monoclinic HfO2 [P21/c, no. 14], barium–tantalum defect pair (BaHf–TaHf), charge -2, spin 1/2, about C1 symmetry, nucleus: Hf with 7 O at 2.04 to 2.24 Å, 4.02 Å from the atom with the most spin; HSE (remark: hardly checked against measurements for such a metal; the isotropic part lacks core polarization); Hf-177 isotropic HFCC: 5.61 MHz; dipolar ¹⁷⁷Hf hyperfine coupling constant T (A∥ = a_iso + 2T): 0.45 MHz
interstitial oxygen at the asymmetric 35.4° Σ27 grain boundary (1 -4 1)/(-11 -4 5) in face-centred cubic iridium, site at rank 16 of 123 in descending stability according to a machine-learned interatomic potential, solute atoms per area 1.06 nm⁻²; PBEsol + spin-orbit coupling + Landauer transport (remark: the same calculation in r2SCAN missed its lab check on pure metals' clean boundaries; the solute changed the boundary's structure); solute contribution to the specific grain boundary resistance: -0.006 fΩ m²; specific resistance: 0.643 fΩ m²; mean electron reflection probability for incidence from the (1 -4 1) grain: 55.5 %; mean electron reflection probability for incidence from the (-11 -4 5) grain: 55.2 %; area-normalised Landauer conductance, G/A: 0.8619 ×10¹⁵ S/m²
(101)-oriented alpha-cristobalite SiO2 with 4.9 Q3 Si-OH surface sites per nm², band of the Mo-O stretch of O bonded to Mo (one mode per cell) at the reacting site before the step O-MoOCl3* + NH3 → O-MoOCl2(NH2)* + HCl (earlier: MoOCl4 binds at O-H and loses Cl as HCl), slab model with a cell area of 1.6 nm²; rev-vdW-DF2 (remark: such values missed their lab check in r2SCAN+rVV10); harmonic wavenumber: 1019 cm-1
CuAl2 [I4/mcm, no. 140], calcium diffusing by the vacancy mechanism, Al-site species + V_Al pair, chemical-potential range cut off by elemental precipitation or spontaneous vacancies, stability against other compounds not imposed; RPBE on r2SCAN geometries (remark: the same calculation in r2SCAN missed its lab check; an upper bound; diffusion in real samples may be far faster); activation energy of diffusion with equilibrium vacancies, Cu-rich: 1.51 eV; activation energy of diffusion with equilibrium vacancies, Al-rich: 1.74 eV
amorphous SiO2/amorphous InGaZnO4 heterostructure, added Cl atom (bonded to 1 Zn at 2.43 Å and 2 In at 2.72 to 2.75 Å; 2.5 Å into the amorphous InGaZnO4 from the interface) at an O vacancy with added Cl (charge +1; 2.5 Å into the amorphous InGaZnO4 from the interface) in a stack; r2SCAN ΔSCF on HSE06 geometries (remark: atoms' shifts narrowly missed their lab check; one small model of the interface; includes a wider rearrangement of the stack); Cl 2p3/2 photoelectron binding energy Eb (from the a-InGaZnO4 valence-band top, scale anchored to one experimental line): 197.60 eV
NH2/NH-terminated β-Si3N4(0001) (6.0 NH2 nm⁻², 6.0 NH nm⁻²), band of the rock of NH2 bonded to Si (5 modes per cell) at the reacting site before the step Ru(dmbd)(CO)3 → Ru(dmbd)(CO)2* + CO (dmbd = 2,3-dimethylbutadiene), slab model with a cell area of 1.5 nm²; GGA-PBEsol (remark: not checked against measurements); IR band intensity per simulation cell (electric field along the surface normal): 4.0 km/mol
the gas-phase dissociation Si(NMe2)3(OEt)⁺ → Si(NMe2)2(OEt) + NMe2⁺ (rearranged); ωB97M-V//ωB97X-D3(BJ) (remark: not checked against measurements); E_diss at 0 K: 2.88 eV
amorphous InGaZnO_x (In/Ga/Zn molar ratio 1/3/6), Ga atom (bonded to 4 O at 1.82 to 1.91 Å), quenched, defect-free, sample ID 8; LAK on r2SCAN geometries (remark: such values missed their lab check; a learned potential made the glass); quadrupole interaction constant C_Q of the ⁷¹Ga nucleus: 16.1 MHz
monoclinic ZrO2 [P21/c], Cl on O's site next to a vacancy of O, charge +2, spin 1/2, on the O site with 3 Zr at a mean 2.09 Å and the O site with 3 Zr at a mean 2.09 Å, about C1 symmetry, nucleus: Zr with 6 O at 2.03 to 2.28 Å, 3.48 Å from the atom with the most spin; PBEsol on HSE06 geometries; spin-up minus spin-down electron count in the atom's Voronoi cell: 0.217 electrons
periclase (MgO), copper atom occupying a magnesium lattice site (CuMg), charge 0, spin 1/2, about D4h symmetry, nucleus: O with 5 Mg at 2.06 to 2.10 Å and 1 Cu at 2.16 Å, 2.16 Å from the atom with the most spin, mean of 4 alike; DD-PBE0 on HSE06 geometries; ¹⁷O Fermi contact term: -9.26 MHz; A_dip(¹⁷O) (A∥ = A_iso + 2A_dip): -4.09 MHz; ¹⁷O quadrupolar coupling constant CQ: -0.95 MHz; spin-up minus spin-down electron count in the atom's Voronoi cell: 0.016 electrons
H_i in a-SnO2, structure 5, 156 atoms per cell; HISS + transition-state theory with r2SCAN prefactors (remark: a learned potential made the glass; the activation energy is too high, to judge by measurements on In-Ga-Zn oxides); base-10 logarithm of the defect diffusivity in cm²/s at 100 °C in the +1 charge state: -17.5; base-10 logarithm of the defect diffusivity in cm²/s at 200 °C in the +1 charge state: -14.1; base-10 logarithm of the defect diffusivity in cm²/s at 300 °C in the +1 charge state: -11.8; base-10 logarithm of the defect diffusivity in cm²/s at 400 °C in the +1 charge state: -10.3
bilayer of GaSe-type Ga2SeTe (Te-Ga-Ga-Se from the bottom) on GaSe-type Ga2SeTe (Se-Ga-Ga-Te from the bottom) in AbbA AccA stacking, atomic planes listed from the bottom, A/B/C for anions and a/b/c for cations; r2SCAN+rVV10 (remark: not checked against measurements); ΔE relative to AbbA BaaB stacking: 76.75 meV per unit cell; interlayer separation measured between the facing planes of atoms: 4.297 angstrom
C [Fd-3m, no. 227], niobium substitutional (NbC), total magnetization (μB): 0 for q = +1, 1 for q = 0; HISS; mass-weighted lattice relaxation ΔQ between the +1 and 0 charge states: 5.12 amu^½ Å; largest shift in atomic position between the relaxed +1 and 0 charge states: 0.50 angstrom
hydroxylated α-Al2O3(0001) with 15.3 bridging OH per nm², reaction O-H* + GeCl4 → O-GeCl3* + HCl (first ligand exchange), computational cell spanning 1.37 nm^2; RPBE//r2SCAN+rVV10 (remark: r2SCAN+rVV10 missed its lab check on barriers); largest minimum-to-saddle energy rise: 1.07 eV; energy of the transition state with respect to the infinitely separated reactants: 1.30 eV; overall barrier Eb (biggest climb from any state to a downstream state, up to and including desorption): 1.30 eV
single Ni atom adsorbed on Cu(110); RPBE (remark: the same calculation in r2SCAN+rVV10 missed its lab check on barriers); adatom migration barrier for hopping in the most favourable direction: 0.315 eV; hopping barrier in the direction with the second-lowest diffusion barrier: 1.440 eV; surface exchange barrier: 0.293 eV
luzonite Ga3AlAs4 [P-43m], Sn on As's site, an ordered alloy; HSE (remark: not checked against measurements); lowest stable net charge: -1 e
bare Rh(111), band of the antisymmetric Rh-O stretch of O bonded to three Rh (2 modes per cell) at the reacting site after the step OMe* → O* + CH3* (earlier: OMe is adsorbed alone), 1.0 nm² cell; GGA-PBEsol (remark: not checked against measurements; the product may have lower forms); IR band intensity per simulation cell (electric field along the surface normal): 0.0 km/mol
amorphous ternary oxide containing indium and gallium in a mole ratio of 2 to 1, In atom (bonded to 5 O; 3.71 Å from the defect) at an O vacancy (charge +2; the missing O was bonded to 1 In and 2 Ga; nearest metals Ga at 2.1 Å, Ga at 2.2 Å, In at 2.3 Å, Ga at 3.2 Å and In at 3.5 Å); r²SCAN (remark: such values missed their lab check, which had only other elements; a learned potential made the glass); nuclear quadrupole interaction constant C_Q(¹¹⁵In): -181 MHz; asymmetry ηQ of the quadrupole coupling tensor: 0.77
interstitial H in amorphous InGaZnO4 (cooling rate of 3 × 10¹² K/s), structure 2, 168 atoms per cell; HSE06 (relaxed in HSE06) + transition-state theory with r2SCAN prefactors (remark: a learned potential made the glass; the activation energy is too high, to judge by measurements); log10 of the frequency factor D0 for diffusion in cm²/s, charge +1, 100–400 °C: -1.1
wurtzite GaN [P63mc], Mn on Ga's site, charge +1, spin 3/2, about Cs symmetry, nucleus: Mn with 4 N at 1.87 to 1.91 Å, part of the defect and with the most spin; PBEsol on HSE06 geometries (remark: transition-metal guests' couplings missed their lab check; the orbital term is left out, and may be large); ⁵⁵Mn isotropic hyperfine coupling constant: -85.2 MHz; dipolar part T of the ⁵⁵Mn hyperfine interaction (A∥ = a_iso + 2T): -28.0 MHz
amorphous ternary oxide containing indium and zinc in a mole ratio of 2 to 1, O atom (bonded to 4 In; 3.55 Å from the defect) at interstitial H (charge -1; as a hydroxyl; nearest metals Zn at 2.4 Å, In at 2.6 Å, In at 2.7 Å, Zn at 2.8 Å and In at 2.9 Å); r²SCAN (remark: not checked against measurements; a learned potential made the glass; it may ionize in a larger cell; metals trap two of the electrons, and in HSE06 such forms are almost never as stable as charge +1; includes a lasting rearrangement of the glass; without the cell's charged background, about 0.2 eV higher per unit of positive charge; with the core hole its sign may differ); initial-state chemical shift of the O 1s binding energy from its mean in the defect-free film: 0.19 eV; initial-state ΔBE(O 1s) vs. the same atom without the defect: 0.58 eV
Mo [Im-3m], Al-B pair (Al on Mo's site and interstitial B), 108-site supercell, 2.21 Å apart, sharing 4 host neighbours, B beside 5 Mo; PBEsol on rescaled r2SCAN geometries (remark: not checked against measurements; too high if a lone guest has a lower form; the interaction reaches far, so further shells and periodic images may matter); binding energy Eb (positive values indicate an attractive interaction): -0.325 eV
the aqueous cleavage of the B-N bond of B(NH2)(OH)-NHB(NH2)2 (a cluster model of boron nitride) by water, 3 further explicit waters, in pure water, an alternative to the lowest path found, associative path; LC-ωPBE-D3(BJ)/SMD//B3LYP-D4 (remark: this method missed its lab check); effective activation Gibbs energy at 25 °C (maximum rise above the lowest preceding minimum, reactants included): 88.5 kJ/mol
otherwise clean Si(001) 2×1 surface with one C atom in the nearest equivalent outermost-layer site not bonded to the site, reaction PH2* → PH* + H* (decomposition of an adsorbed fragment; the group's H moves to a surface Si atom that is two bonds from its site) at the two atoms of one dimer (Si-PH2 and Si-H), 2.36 nm² simulation cell; transition-state theory on HSE06-D3(BJ)//r2SCAN+rVV10 (remark: r2SCAN+rVV10 missed its lab check on barriers; a bare dimer is flat rather than buckled in some state); base-10 logarithm of the barrier-crossing rate constant in s⁻¹ at 400 °C: 5.1; base-10 logarithm of the barrier-crossing rate constant in s⁻¹ at 600 °C: 6.8; base-10 logarithm of the barrier-crossing rate constant in s⁻¹ at 800 °C: 7.9; base-10 logarithm of the barrier-crossing rate constant in s⁻¹ at 1000 °C: 8.6
amorphous InGaZnO_x (In/Ga/Zn molar ratio 3/2/1), In atom (bonded to 6 O at 2.11 to 2.45 Å), quenched, defect-free, sample ID 7; LAK on r2SCAN geometries (remark: such values missed their lab check, which had only other elements; a learned potential made the glass); nuclear quadrupole interaction constant C_Q(¹¹⁵In): 93 MHz
ZrSiO4 [I41/amd], Al on Si's site next to Al on Si's site, charge -1, spin 1/2, about Cs symmetry, nucleus: Zr with 8 O at 2.11 to 2.34 Å, 2.34 Å from the atom with the most spin; r2SCAN on HSE06 geometries (remark: this charge is never the stable one; the isotropic part is numerically unsure by about 3 MHz; the isotropic part lacks core polarization; in a test radical the isotropic part was over 25% off the all-electron value); isotropic ⁹¹Zr HFCC: 5.35 MHz
a single Bi adatom at an A step (with a square microfacet) of Ni(111); r2SCAN+rVV10 (remark: this method missed its lab check on barriers); Ea for hopping on the upper terrace: 0.124 eV; diffusion barrier for hopping along the lower step edge: 0.283 eV; step-descent barrier by hopping, from the upper step edge: 0.519 eV; additional step-edge barrier for hopping down, taken as descent saddle energy minus terrace saddle energy: 0.531 eV; push-out barrier for step descent, from the upper edge: 0.477 eV; saddle-point energy for step descent by exchange relative to the terrace-diffusion saddle point: 0.489 eV
anatase TiO2 [I41/amd], Mn on Ti's site, charge -2, spin 5/2, about D2d symmetry, nucleus: Mn with 6 O at 2.05 to 2.19 Å, part of the defect and with the most spin; HSE; spin-up minus spin-down electron count in the atom's Voronoi cell: 4.530 electrons; l = 0 projected spin population in the atom's PAW sphere: 0.018 electrons; integrated p spin density inside the atomic PAW sphere: 0.024 electrons; integrated d spin density inside the atomic PAW sphere: 4.448 electrons
Si(111), with one OH on each top Si atom, ordered monolayer of the aminosilane C22H49NSi (O-H* + R-SiMe2(NMe2) → O-SiMe2R* + HNMe2, R = octadecyl), packing density 2.23 molecules/nm², 2 per supercell; rev-vdW-DF2; total number of gauche linkages in the tails: 0 per cell; avg. no. of bonds to substrate: 1 per molecule; mean molecule–substrate silicon–oxygen bond distance: 1.67 angstrom
amorphous Ta2O5 with 4.7 OH per nm², surface O atom (bonded to 2 Ta, and to Mo of the adsorbate; 2.9 Å below the adsorbate-free surface's top heavy atom) beside intact adsorbed MoO2Cl2, coverage 0.79 per nm²; r2SCAN+rVV10 (remark: one small patch, and a learned potential made the glass; the surface is metastable, as it has a lower form); smallest bond length d(O–Ta): 1.93 angstrom; maximum O–Ta bond length: 2.05 angstrom; distance from surface O to the bonded Mo atom of the adsorbate: 2.39 angstrom
bare Ge(100), with buckled dimers (p(2×2)), C atom (bonded to H and 2 C; one of 4 alike) of intact adsorbed benzene, coverage 0.78 per nm²; r2SCAN on r2SCAN+rVV10 geometries; initial-state Bader charge of C (no core hole): -0.11 e; Q_Bader of C (final state, incl. core-hole charge): -1.24 e; adsorbate Bader electron gain in the core-hole state (overstates charge transfer): 0.41
amorphous InGaZnO_x (In/Ga/Zn molar ratio 5/1/3), O atom (bonded to 3 In and 1 Ga; 3.99 Å from the defect) at an O vacancy (charge 0; the missing O was bonded to 2 In and 2 Zn; nearest metals Zn at 1.5 Å, In at 1.9 Å, In at 2.0 Å, Zn at 2.9 Å and Zn at 3.5 Å); r²SCAN (remark: not checked against measurements; a learned potential made the glass; the structure isn't a minimum in HSE06; with the core hole its sign may differ); initial-state chemical shift of the O 1s binding energy from its mean in the defect-free film: -0.08 eV; initial-state ΔBE(O 1s) vs. the same atom without the defect: 0.00 eV